Simulation summary

compound	space group	theory	result
CaNi2Zn4	I4/mmm	r²SCAN	partial DOS of Ca 3d states at E$_{F}$ per eV and Ca atom 0.68; partial DOS of Ni 3d states at E$_{F}$ per eV and Ni atom 0.67; partial DOS of Zn 3d states at E$_{F}$ per eV and Zn atom 0.011
La6SbTe5	C2/m	r2SCAN+rVV10	partial DOS of La 5d states at E$_{F}$ per eV and La atom 0.87; partial DOS of La 4f states at E$_{F}$ per eV and La atom 0.20; partial DOS of Sb 5s states at E$_{F}$ per eV and Sb atom 0.003; partial DOS of Sb 5p states at E$_{F}$ per eV and Sb atom 0.093; partial DOS of Te 5s states at E$_{F}$ per eV and Te atom 0.004; partial DOS of Te 5p states at E$_{F}$ per eV and Te atom 0.067
CoTi$_{6}$Se$_{2}$	#189	r²SCAN	partial DOS of Ti 3d states at E$_{F}$ per eV and Ti atom 0.77; partial DOS of Co 3d states at E$_{F}$ per eV and Co atom 0.52; partial DOS of Se 4p states at E$_{F}$ per eV and Se atom 0.028
Sc3Mg5	Im-3m	r²SCAN	partial DOS of Sc 3d states at E$_{F}$ per eV and Sc atom 1.21
Ir$_{4}$Ho$_{5}$Si$_{10}$	#127	r²SCAN	partial DOS of Ho 5d states at E$_{F}$ per eV and Ho atom 0.45; partial DOS of Ir 5d states at E$_{F}$ per eV and Ir atom 0.32; partial DOS of Si 3p states at E$_{F}$ per eV and Si atom 0.23
LaPdPtZn	R3m	r²SCAN	partial DOS of La 5d states at E$_{F}$ per eV and La atom 0.54; partial DOS of La 4f states at E$_{F}$ per eV and La atom 0.059; partial DOS of Pd 4d states at E$_{F}$ per eV and Pd atom 0.11; partial DOS of Pt 5d states at E$_{F}$ per eV and Pt atom 0.14; partial DOS of Zn 3d states at E$_{F}$ per eV and Zn atom 0.010
Sc$_{4}$Sb$_{2}$AsTe	#10	r²SCAN	partial DOS of Te 5p states at E$_{F}$ per eV and Te atom 0.051
Zn$_{8}$AgMg$_{3}$	#156	r²SCAN	partial DOS of Ag 4d states at E$_{F}$ per eV and Ag atom 0.035; partial DOS of Zn 3d states at E$_{F}$ per eV and Zn atom 0.006